DFT results

| Compound | Symmetry | System | Functional | Shortest Ar-Ru distance [Å] | Shortest Ar-Si distance [Å] | Distance of Ar from the nearest ideal Si site (a vacated one) [Å] |
|---|---|---|---|---|---|---|
| ruthenium monosilicide (RuSi) | Pm-3m, cubic | Ar trapped at a vacancy of Si, Ar with 8 Ru and 6 Si neighbors | r2SCAN | 2.68 | 2.95 | 0.00 |